Simulation summary

formula  symmetry  case  functional  remark  result
SrLa  -  (11-20) film, about 8 Å thick, with Ba for the outermost Sr  PBE  -  E$_{vac}$ − E$_F$ 2.4 eV
SnCdF$_6$  #148  point defect Al$_{\mathrm{Sn}}$, 1 in 4  PBE  -  a-axis lattice constant 5.504 Å; c 14.61 Å; average distance from the impurity site to the 6 nearest atoms 1.836 Å; volume change per atom -3.153 %
La4BiSb3  Pm-3m  neutral Bi-on-Sb antisite, 32-atom cell, from the pure elements  PBEsol+D3  doubtful: it includes the strain energy of another functional's geometry  ΔE$_f$ 0.3 eV
In$_4$Au  #68  (001) slab, 6.4 Å film  PBEsol  -  density of electronic states g(E) within roughly 0.2 eV on either side of the Fermi level 0.540 states/eV per atom
SrBiO2Cl  Cmcm  (100) surface, 11.4 Å film  r²SCAN+D3(BJ)  -  VBM depth below vacuum 6.1 eV
SiGe$_5$N$_8$  #9  neutral point defect V$_{\mathrm{Ge}}$ (site 5 of 5), 28-atom cell, from the pure elements  PBEsol  -  ΔE$_f$ 9.4 eV
Fe3Ni2  Immm  (001) surface, 6.7 Å film  PBE  -  magnetic moment per atom 1.9 μB/atom
Si$_8$GeC$_3$  #6  -  GFN1-xTB (tight binding)  -  volume per atom 16 Å^3/atom
Zn$_2$SSe  #160  (11-20) slab, 5.8 Å film  HSE06@PBE  -  theoretical band gap 3.1 eV
Zr$_2$Hf$_2$CN$_3$  #160  -  PBEsol  -  density of electronic states g(E) within roughly 0.4 eV on either side of the Fermi level 0.281 states/eV per atom
γ′-AlPt$_3$  -  (111) slab, 6.7 Å film  RPBE  -  E$_{vac}$ − E$_F$ 5.0 eV
NiPd$_2$PtSi$_2$Ge$_2$  #6  -  PBEsol  -  formation energy per atom -0.5 eV atom⁻¹
AlGaNP  #156  point defect Sn$_{\mathrm{Ga}}$, 1 in 9  PBEsol  -  a-axis lattice constant 3.475 Å; c 5.858 Å; average distance from the dopant atom to the nearest neighboring atom 2.152 Å; volume change per atom 1.928 %
TlLi$_3$Te$_2$Se  #123  -  PBE  -  volume per atom 29 Å^3/atom
TaRhO$_4$  #109  (110) slab, 7.1 Å film  LDA  -  VBM depth below vacuum 6.8 eV
VAlC$_2$  #186  point defect N$_{\mathrm{C}}$ (next to 1 Al and 3 V), 6.25% N  revTPSS  doubtful  total spin magnetic moment of the cell 0.193 μB; maximum atom-resolved spin moment 0.055 μB